When Pd2Ba3(02-21) (R-3, no. 148) is calculated with r2SCAN, the vacuum work function is 2.15 eV.
When Al2Os2FeSc(10-12) (P-3m1, no. 164) is calculated with r2SCAN, the vacuum work function is 4.00 eV.
We ran r2SCAN on Be2Co3Si(11-20) (P-3m1, no. 164) (NSP calculation) and found that its vacuum work function is 4.98 eV.
We ran PBEsol on BeNi2V(20-21) (P6_3/mmc, no. 194) (NSP calculation) and found that its vacuum work function is 4.57 eV.